DFT results

Crystal	System	Method	Remark	log10(s$_r$) at 300 °C, with s$_r$ the reactive sticking coefficient without blocking by the layer
HCHO* dissociation to HCO* + H* on Cl/Ru(0001) with 5.9 Cl atoms/nm²	surface cell area 1.02 nm²	harmonic transition-state theory on optB88-vdW//rev-vdW-DF2	the same calculation in rev-vdW-DF2 missed its lab check on clean surfaces' barriers; any barrier to entering the layer is left out	0.0